Computed values

## Ba2Mg5In3 (P-4m2)
DFT (r2SCAN) results
ε″ (interband, 3 eV): 11
ε″ (interband, 5 eV): 2.6

## orthorhombic Al$_{2}$LuNi (No. 63)
DFT (r2SCAN) results
ε″ (interband, 0.5 eV): 37
ε″ (interband, 0.75 eV): 29
ε″ (interband, 1 eV): 16
ε″ (interband, 1.25 eV): 25
ε″ (interband, 1.5 eV): 36
ε″ (interband, 2 eV): 21

## rhombohedral Ga$_{12}$Rh$_{6}$Sr (No. 166)
DFT (r2SCAN) results
ε″ (interband, 3 eV): 13
ε″ (interband, 5 eV): 10

## monoclinic C$_{3}$S$_{6}$Ta$_{6}$Zr (No. 12)
DFT (r2SCAN) results
ε″ (interband, 3 eV): 9.3
ε″ (interband, 5 eV): 8.6

## cubic Ba$_{2}$FeO$_{6}$Pt (No. 225)
r2SCAN+U results
ε″ (interband, 0.5 eV): 1.9
ε″ (interband, 0.75 eV): 0.57
ε″ (interband, 1 eV): 0.43
ε″ (interband, 1.25 eV): 0.96
ε″ (interband, 1.5 eV): 2.2
ε″ (interband, 2 eV): 3.7

## Ca3NiC4 (C2/m)
DFT (r2SCAN) results
ε″ (interband, 0.5 eV): 14
ε″ (interband, 0.75 eV): 11
ε″ (interband, 1 eV): 10
ε″ (interband, 1.25 eV): 8.9
ε″ (interband, 1.5 eV): 6.7
ε″ (interband, 2 eV): 4.4

## tetragonal Al$_{4}$Cu$_{3}$La$_{2}$Pt (No. 115)
DFT (r2SCAN) results
ε″ (interband, 3 eV): 7.6
ε″ (interband, 5 eV): 8.6

## Mg5Au6In (Immm)
DFT (r2SCAN) results
ε″ (interband, 3 eV): 3.4
ε″ (interband, 5 eV): 3.0

## monoclinic AlInPd$_{3}$ (No. 11)
DFT (r2SCAN) results
ε″ (interband, 0.5 eV): 96
ε″ (interband, 0.75 eV): 51
ε″ (interband, 1 eV): 32
ε″ (interband, 1.25 eV): 28
ε″ (interband, 1.5 eV): 16
ε″ (interband, 2 eV): 12

## monoclinic Au$_{8}$CuIn$_{2}$ (No. 12)
DFT (r2SCAN) results
ε″ (interband, 0.5 eV): 99
ε″ (interband, 0.75 eV): 53
ε″ (interband, 1 eV): 30
ε″ (interband, 1.25 eV): 17
ε″ (interband, 1.5 eV): 11
ε″ (interband, 2 eV): 9.2

## monoclinic Cu$_{3}$Sn$_{2}$Sr (No. 12)
DFT (r2SCAN) results
ε″ (interband, 3 eV): 12
ε″ (interband, 5 eV): 5.8

## orthorhombic dinickel silicide (No. 59)
DFT (r2SCAN) results
ε″ (interband, 0.5 eV): 48
ε″ (interband, 0.75 eV): 32
ε″ (interband, 1 eV): 30
ε″ (interband, 1.25 eV): 27
ε″ (interband, 1.5 eV): 26
ε″ (interband, 2 eV): 19